1. orthorhombic nickel monosilicide (Pnma), bound O–vacancy pair, with the vacancy on the Si site,: PBEsol on rescaled r²SCAN geometries (remark: not checked against measurements) log10 of the vacancy concentration per host atom required to trap 50% of the O at 100 °C -15.4, log10 of the vacancy concentration per host atom required to trap 50% of the O at 400 °C -8.7, log10 of the vacancy concentration per host atom required to trap 50% of the O at 800 °C -5.5
2. hexagonal tantalum diboride (P6/mmm), bound O–vacancy pair, with the vacancy on the B site,: RPBE on rescaled r²SCAN geometries (remark: not checked against measurements; the real crystal is probably full of vacancies, unlike this ideal one) log10 of the vacancy concentration per host atom required to trap 50% of the O at 100 °C -8.7, log10 of the vacancy concentration per host atom required to trap 50% of the O at 400 °C -5.1, log10 of the vacancy concentration per host atom required to trap 50% of the O at 800 °C -3.5